Computed values

Task: estimate the GGA-PBEsol result for the orthorhombic W₂MnB₄ (110) surface (Immm, no. 71).
Answer: work function 4.87 eV

Q: What does r²SCAN+U give for NiIn2O5 (P-1)?
A: The calculated band gap is 0.00 eV.

Task: estimate the r²SCAN result for tetragonal La₂FeNiSi₂ (P4̄m2, no. 115).
Answer: volume 20.3 Å³/atom

Task: estimate the r²SCAN result for the (201) surface of YCo4Si (Cmmm).
Answer: work function 4.11 eV

Q: What does r²SCAN+rVV10 give for LuMgTiH7 (P-1)?
A: The largest atomic magnetic moment is 0.67 μB, the magnetization is 0.00 T, the absolute value of the spin polarization at E_F is 0.00 % and the energetic preference for ferromagnetism over the lowest-lying alternative ordering is -36 meV per magnetic atom.

Q: What does r²SCAN+U give for monoclinic Zn₂Fe₇O₁₂ (Cm, no. 8)?
A: The ΔH_f is -1.68 eV/atom.

Task: estimate the r²SCAN+rVV10 result for triclinic MgGaAt₅ (P1̄, no. 2).
Answer: volume 40.8 Å³/atom

Q: What does r²SCAN give for the hexagonal Y₂ZrBi₂Se (101̄1) surface (P6₃/mmc, no. 194)?
A: The work function is 4.01 eV.

Q: What does r²SCAN+U give for NiAs-type MnO?
A: The calculated band gap is 2.15 eV.
Experiment gives MnO (manganosite, Fm-3m) a band gap of 3.6 eV.

Task: estimate the HSE result for orthorhombic TlLaO₃ (Pnma, no. 62).
Answer: calculated band gap 1.97 eV

Q: What does HSE give for monoclinic Na₃LaBi₂Se₆ (C2/m, no. 12)?
A: The calculated band gap is 2.58 eV.

Task: estimate the r²SCAN result for tetragonal YAuF₆ (P4/ncc, no. 130).
Answer: net spin moment 0.00 μB per atom

Task: estimate the r²SCAN result for MoCu3 (P3).
Answer: density 9.45 g/cm³, formation energy with respect to competing phases 45 meV atom⁻¹, cohesive energy (E_coh) 4.28 eV/atom and N(E_F) 0.38 per eV per atom

Q: What does r²SCAN+U+rVV10 give for tetragonal Mn₇OF₁₂ (P4̄, no. 81)?
A: The net spin moment is 0.00 μB per atom.

Q: What does r²SCAN give for orthorhombic Nb₂V₄InSn (Amm2, no. 38)?
A: The largest atomic magnetic moment is 1.82 μB, the magnetization is 0.00 T, the absolute value of the spin polarization at E_F is 0.00 % and the energetic preference for ferromagnetism over the lowest-lying alternative ordering is -148 meV per magnetic atom.

Q: What does r²SCAN+rVV10 give for tetragonal Zr₅GaBi₂ (I4/mcm, no. 140)?
A: The ΔH_f is -0.60 eV/atom.